When Fr4Na3LiTe4 (I-42m, #121) is calculated with HSE06, the calculated energy band gap is 2.5 eV.
When Ba2Fe2OSe2F2(100) surface (I4/mmm, #139) (d_slab = 6.2 Å) is calculated with HSE06, the calculated energy band gap is 0.0 eV.
When Y2AuSi2(100) surface (P4/mbm, #127) (d_slab = 13.6 Å) is calculated with HSE06, the calculated energy band gap is 0.0 eV.
We ran HSE06 on HfZrSi2Se8 (I-4, #82) and found that its calculated energy band gap is 0.5 eV.
We ran vdW-DF3-opt1 on a (110) surface slab of NbPd2 (thickness of about 9 Å, with substitution of the outermost Nb by Ti) and found that its calculated energy band gap is 0.0 eV.
We ran HSE06 on GaBP2(11-20) surface (P3m1, #156) (d_slab = 5.2 Å) and found that its calculated energy band gap is 0.7 eV.
When CsRbCd2P2 (C2/m, #12) is calculated with MS-PBEl, the calculated energy band gap is 0.6 eV.
When Sr2ZrSnO6 (P21/c, #14) is calculated with HISS, the calculated energy band gap is 7.0 eV.
When a (100) surface slab of MnCo4Ni4 (thickness ≈ 11 Å, indices referred to the ordered cell, Fe substituted for the outermost Ni) is calculated with vdW-DF2, the calculated energy band gap is 0.0 eV.
When ScZrSnC(11-20) surface (P-6m2, #187) (d_slab = 5.0 Å) is calculated with HSE03, the calculated energy band gap is 0.0 eV.
We ran HISS on BaAuGa(001) surface (P213, #198) (d_slab = 13.8 Å) and found that its calculated energy band gap is 0.0 eV.
When RhAg8(001) surface (I4/mmm, #139) (d_slab = 6.1 Å) is calculated with r2SCAN, the calculated energy band gap is 0.0 eV.
When Hf5ZrP2As2 (Amm2, #38) is calculated with HISS, the calculated energy band gap is 0.0 eV.
We ran HSE12s on LaFAt2 (R3m) and found that its calculated energy band gap is 3.1 eV.
We ran HSE06 on Ba3WO6 (R-3, #148) and found that its calculated energy band gap is 4.4 eV.
When GaAl2PSb2(100) surface (Imm2, #44) (d_slab = 4.2 Å) is calculated with GW (G0W0 from r²SCAN), the calculated energy band gap is 3.0 eV.
We ran HSE06 on the (100) surface of CdZn2O3 (I-4m2) (6.6 Å film) and found that its calculated energy band gap is 2.2 eV.
We ran HISS on a (001) film of Ni3Bi2Te2 (about 12 Å thick (on the ordered crystal's own axes), with As for the outermost Bi) and found that its calculated energy band gap is 0.0 eV.
When RhPtPd4(001) surface (C2/m, #12) (d_slab = 8.4 Å) is calculated with r²SCAN+SOC, the calculated energy band gap is 0.0 eV.
We ran r²SCAN+D3(BJ) on a two-dimensional structure of Cd2SnBr6 (C2/m, #12) (2-layer slab) and found that its calculated energy band gap is 2.8 eV.
We ran TPSSh on BaLaCuS3 (Cmcm, #63) and found that its calculated energy band gap is 2.0 eV.
When Pb2STe(11-20) surface (R3m, #160) (d_slab = 10.6 Å) is calculated with HISS, the calculated energy band gap is 1.9 eV.
When Zr2Rh2Au(100) surface (P4/mbm, #127) (d_slab = 3.7 Å) is calculated with optB86b-vdW, the calculated energy band gap is 0.0 eV.
When KLiS(11-20) surface (P63/mmc, #194) (d_slab = 8.3 Å) is calculated with LDA, the calculated energy band gap is 2.3 eV.